DFT results

Task: estimate the DD-PBE0 result for interstitial H in amorphous Sn-Zn oxide (Sn:Zn = 1:2) (mean over sites) (remark: a learned potential made the glass; not checked against measurements; some of its traps are shallow in r2SCAN, and may ionise in a larger cell).
Answer: energy difference at charge -1 (hydroxyl next to two trapped electrons minus hydride) -0.68 eV